## TiW3 (space group Cmmm), (010) slab, film thickness 4.5 Å
PBEsol results
electronic density of states near the Fermi level (within about 0.2 eV): 1.439 states/eV per atom

## Na3As-type sodium phosphide, (0001) slab, film thickness 4.4 Å
LDA results
electron affinity χ: 1.64 eV

## CrMn2O6, Sb on the Cr site in a sheet, site fraction 1/4
PBEsol results
remark: doubtful: it includes the strain energy of another functional's geometry
substitution energy E_sub: 2.20 eV

## GeSiCSn (space group P3m1)
PBEsol results
electronic density of states near the Fermi level (within about 0.2 eV): 0.067 states/eV per atom

## MgSnO2 (space group Pm)
r2SCAN+rVV10 results
computed largest energy gap near the Fermi level: 2.323 eV
computed energy separation between the highest filled and lowest empty states: 2.323 eV

## Os2Si3 (osmium sesquisilicide) (space group Pbcn)
r2SCAN results
computed largest energy gap near the Fermi level: 0.967 eV
computed energy separation between the highest filled and lowest empty states: 0.967 eV
measured: band gap 2.3 eV (orthorhombic)

## GeSi3O8 (space group Cmmm), neutral O interstitial, 24-atom cell
HSE06@PBE results
computed largest energy gap near the Fermi level: 5.505 eV
computed energy separation between the highest filled and lowest empty states: 5.505 eV

## As2Se3 (arsenic selenide), I on the Se site (site 1 of 3) in a sheet, with 16.7% iodine
SCAN results
remark: doubtful
electron affinity χ: 4.44 eV

## ReSTe (space group I-4m2), neutral S monovacancy, supercell size: 24 atoms
PBE results
remark: doubtful
net spin magnetization integrated over the cell: 0.259 Bohr magnetons
largest local spin magnetic moment μ_spin: 0.246 Bohr magnetons

## PbSiAs2 (space group R3m), 2D form, N = 2 layers
PBE+D3(BJ) results
remark: doubtful
electron work function: 3.71 eV

## 4H-silicon carbide (space group P63mc), (10-10) slab, 8.0-Å-thick slab passivated with hydrogen
HSE06@PBE results
computed band gap: 3.77 eV
measured: bulk SiC (4H, P63mc): band gap 3.26 eV (indirect)

## CaZrGa2Pb2 (space group Amm2)
LDA results
remark: doubtful: it includes the strain energy of another functional's geometry
formation energy per atom: -0.28 eV/atom

## NbVO4 (space group I41md)
r2SCAN results
largest local spin magnetic moment μ_spin: 1.401 Bohr magnetons

## HfSnO4 (space group Cmmm), biaxially strained by -0.75% in the (001) plane (tetragonal {001})
PBE results
computed largest energy gap near the Fermi level: 2.262 eV
computed energy separation between the highest filled and lowest empty states: 2.262 eV

## LaRhGe3 (space group I4mm), (100) slab, film thickness 6.6 Å
r2SCAN results
electron work function: 3.97 eV

## Pd (palladium), (110) slab, film thickness 8.4 Å
PBE results
electron work function: 4.78 eV
measured: work function 5.2 eV (single crystal, (110) face, photoemission)